{"formula": "(0001) LaF₃ surface", "case": "top La atom (originally bonded to 9 F) carrying 3 OCH3 (the surface has 3 F fewer), A = 1.33 nm² per surface cell", "xc": "r2SCAN+rVV10", "Bader charge of the La atom [e]": 2.35, "total Bader charge of the ligands [e]": -2.18, "outward displacement of the La atom [Å]": 0.01, "length of the La atom's shortest bond to the surface [Å]": 2.43, "number of the La atom's remaining bonds to the surface": 6}
{"formula": "ferroelectric LiNbO3", "sg": "R3c", "case": "La on Li's site", "xc": "r2SCAN meta-GGA", "Bader charge of the La atom (defect charge +3) [e]": 2.14, "Bader charge of the La atom (defect charge +2) [e]": 2.12}
{"formula": "rhombohedral antimony telluride", "sg": "#166", "case": "La(Sb) center", "xc": "r2SCAN+rVV10", "Bader charge of the La atom (defect charge 0) [e]": 1.67}
{"formula": "bare hexagonal La2O3(0001)", "case": "top La atom (originally bonded to 6 O) carrying 3 HCOO (the surface has 3 H on its O atoms), 1.20 nm² cell", "xc": "r2SCAN+rVV10", "Bader charge of the La atom [e]": 2.17, "total Bader charge of the ligands [e]": -2.50, "outward displacement of the La atom [Å]": 0.17, "length of the La atom's shortest bond to the surface [Å]": 2.33, "number of the La atom's remaining bonds to the surface": 5}
{"formula": "gallium nitride (GaN)", "case": "La(Ga) center", "xc": "r2SCAN meta-GGA", "Bader charge of the La atom (defect charge +1) [e]": 1.86, "Bader charge of the La atom (defect charge 0) [e]": 1.83}
{"formula": "(10-10) LaCl₃ surface", "case": "top La atom (originally bonded to 8 Cl) carrying 1 NH3, A = 1.96 nm² per surface cell", "xc": "r2SCAN+rVV10", "Bader charge of the La atom [e]": 2.15, "total Bader charge of the ligands [e]": 0.08, "outward displacement of the La atom [Å]": 0.13, "length of the La atom's shortest bond to the surface [Å]": 2.93, "number of the La atom's remaining bonds to the surface": 8}
{"formula": "calcium fluoride (CaF₂)", "sg": "#225", "case": "La(Ca) center", "xc": "r2SCAN meta-GGA", "remark": "this charge state isn't settled", "Bader charge of the La atom (defect charge 0) [e]": 1.84, "Bader charge of the La atom (defect charge -1) [e]": 1.27, "Bader charge of the La atom (defect charge -2) [e]": 0.82}
{"formula": "La_Ti in the Ti₃AlC(001)–m-HfO₂(001)–Ti₃AlC(001) capacitor stack", "case": "electrode surface layer at interface 1, site coordination 4 Al + 1 C + 1 O, 7.5×10¹³/cm²", "xc": "LAK", "remark": "one site in one model", "Bader charge of the La atom [e]": 1.33}
{"formula": "wurtzite beryllium oxide", "case": "La(Be) center", "xc": "r2SCAN meta-GGA", "remark": "may be far off, from a poor partition", "Bader charge of the La atom (defect charge +1) [e]": 2.01}
{"formula": "cubic SrTiO3", "sg": "Pm-3m", "case": "La on Ti's site", "xc": "r2SCAN meta-GGA", "Bader charge of the La atom (defect charge +1) [e]": 2.04, "Bader charge of the La atom (defect charge -1) [e]": 2.04}
{"formula": "La on Ru's site in a stack of amorphous HfO2 between Ru(0001) electrodes", "case": "1.0 Å from the outermost electrode layer at interface 1, site with 1 Hf + 9 Ru nearest neighbours, areal density 10.5×10¹³ cm⁻²", "xc": "DFT (PBEsol)", "remark": "one site in one model; the defect moves or rebonds away from this site", "Bader charge of the La atom [e]": 1.37}